Calculated properties

* In3GaAs4 (space group Pmm2), neutral interstitial Ga, vs. pure elements, 32 atoms/cell: r²SCAN+D3(BJ)-ATM formation enthalpy 2.7 eV
* Au5Cu3 (space group Cmmm), Ni-on-Au substitution (site 1 of 3), substituted fraction x = 1/20: HSE06 hybrid DFT density of states within about 0.4 eV of the Fermi energy 0.238 states/eV per atom
* Hf3TiMo4N4 (space group I4mm): HSE06 hybrid DFT calculated band gap Eg 0.0 eV
* Hf2CN (space group P4/nmm), (100) facet, 6.4 Å thick layer: HSE06 hybrid DFT work function 3.1 eV